Calculated properties

the reaction Mo((CH3)3CN)2(N(CH3)2)2* + H* → Mo((CH3)3CN)2(N(CH3)2)* + HN(CH3)2* on Mo(321) was studied in RPBE//rev-vdW-DF2 (remark: this method puts whole depositions too far uphill), where its reaction energy (each species adsorbed separately) equals -1.60 eV.
gaseous SiMe3(OSiH3) was studied in PBE0-D3(BJ), where its dipole moment equals 1.06 D, its HOMO energy equals -8.12 eV, its calculated HOMO-LUMO gap equals 7.81 eV, its zero-point energy equals 368.9 kJ/mol, its standard entropy at 298 K equals 426 J/(mol K) and its harmonic wavenumber of the strongest infrared band equals 1091 cm-1.
Within r²SCAN, silicon substituting for molybdenum at the (211) twin boundary in C11b MoSi2 (areal concentration: one antisite defect in every 0.85 nm²) (remark: not checked against measurements; the antisite atom relaxes over 1 Å off that site) is found to have a segregation energy from a substitutional site in bulk MoSi2 (negative if bound) (most stable site) of -2.65 eV.
gaseous C2F3I (name: trifluoroiodoethylene) was studied in ωB97M-V without VV10//ωB97X-D3(BJ) (remark: not checked against measurements), where its mean static electronic polarizability equals 9.09 Å³.
Within r2SCAN+rVV10, a 4-atom Co cluster on bare Si(100), with buckled dimers (p(2×2)) (lowest form found, unreacted with the surface) (remark: this method missed its lab check; an atom lies within the surface; rests on an intact structure that is metastable against reacting with the surface; its magnetic state differs between methods; the flat form isn't level) is found to have a binding energy per atom against isolated adatoms (positive if bound) of 0.34 eV, an energy to detach one atom as an isolated adatom of 1.21 eV, a binding energy per atom against free atoms (positive if bound) of 4.19 eV and an energy to split into adsorbed clusters of 2 and 2 atoms of 1.39 eV.
A surface Ru atom (bonded to 6 Al and 4 Ru, and to C and Si of the adsorbate; 0.3 Å above the adsorbate-free surface's top heavy atom) beside reacted SiMe3F (split into C2H6FSi (on Ru) and CH3 (on Ru)) on clean RuAl(110) (surface concentration Γ = 1.00 nm⁻²) was studied in RPBE ΔSCF on r2SCAN+rVV10 geometries (remark: its lab check passed, but had no case like this; other products may be lower), where its core-level Ru 3d5/2 binding-energy shift (relative to the substrate's own line) equals 0.45 eV.
*RuO3(OH) + *H → *RuO3 + *H2O on Ru(10-11) was studied in rev-vdW-DF2 (remark: this method missed its lab check; a bond is so stretched that an adsorbate may be little more than its pieces; the saddle is only one stage's, and another may be higher; the barrier may be far too high, as the path may not begin at the reactant's lowest pose; the path may not begin at the reactant's pose; DFT didn't follow the whole path), where its activation barrier from the separately adsorbed reactants equals 1.16 eV.
Within HSE06 + transition-state theory with a kT/h prefactor, O-vacancy defect near the interface of an amorphous SiO2 film on amorphous InGaZnO4 (0.3 Å into the amorphous SiO2 from interface 1, total charge +1, reaction: H in the O vacancy → the vacancy + H on a nearby anion) (remark: one path at one site in one model; not checked against measurements) is found to have a log10 of the zero-point-corrected forward rate per second (at 125 °C) of -9.1, a log10 of the zero-point-corrected forward rate per second (at 400 °C) of 0.1, a log10 of the zero-point-corrected reverse rate per second (at 125 °C) of -1.6 and a log10 of the zero-point-corrected reverse rate per second (at 400 °C) of 4.6.
A Ga atom (bonded to 5 O; 3.70 Å from the defect) at an O vacancy (charge 0; the missing O was bonded to 1 In and 3 Zn; nearest metals In at 1.4 Å, Zn at 1.7 Å, Zn at 2.1 Å, Zn at 2.4 Å and Ga at 3.7 Å) in a-InGaZnO4 obtained at a quenching rate of 270 K ps⁻¹ was studied in r²SCAN (remark: not checked against measurements; a learned potential made the glass; with the core hole its sign may differ), where its initial-state Ga 1s binding-energy shift (relative to its element's mean in the defect-free film) equals 0.04 eV and its initial-state Ga 1s binding-energy shift (relative to the same atom without the defect) equals 0.18 eV.
Within LDA, wurtzite AlN with Mg on 4.17% of the cation sites and Hf on 4.17% of the cation sites (stress-free, one quasi-random Al44Mg2Hf2N48 cell) (remark: not checked against measurements) is found to have a lattice constant a of 3.120 Å and a lattice constant c of 4.958 Å.
Within r²SCAN, an O atom (bonded to 3 In and 1 Zn at 1.98 to 2.24 Å) in amorphous In-Zn oxide (In:Zn = 1:1) (defect-free, quenched sample 1) (remark: such values missed their lab check; a learned potential made the glass; the sign means little, as η is near 1) is found to have a quadrupole coupling C_Q of ¹⁷O of -2.11 MHz and a field-gradient asymmetry η of 0.94.
The recoil ejection of F from the surface of fluorinated monoclinic ZrO2(001), with 7.5 bridging F per nm² (kick along the outward normal to the F atom, which has 2 F-Zr bonds to the surface and is outermost, 1.07 nm² cell at 0 K) was studied in r2SCAN molecular dynamics (remark: not checked against measurements; the fragment may still share charge with the slab where its flight was stopped), where its outward kinetic energy left to the F once it has escaped (estimated after a recoil of 8.43 eV) equals 0.47 eV.